DFT results

- melt-quenched amorphous InGaZnO4 (quench rate 270 K/ps), In atom (bonded to 5 O; to 6 O without the defect; 2.55 Å from the defect) at an O vacancy (charge +2; the missing O was bonded to 2 In and 1 Ga; nearest metals In at 2.6 Å, In at 2.6 Å, Zn at 2.8 Å, In at 2.9 Å and Ga at 3.1 Å): LAK on r2SCAN geometries (remark: such values missed their lab check, which had only other elements; a learned potential made the glass) ¹¹⁵In quadrupolar coupling constant C_Q 271 MHz